We ran HSE06 on a Mg-for-Zn substitution (Mg_Zn) in ZnInGaO₄ (space group R3m) (ordered structure, neutral charge state) and found that its on-site force constant of Mg along the softest direction is 10.5 eV/Å², its middle eigenvalue of the on-site force-constant matrix of Mg is 13.1 eV/Å² and its on-site force constant of Mg along the stiffest direction is 13.1 eV/Å².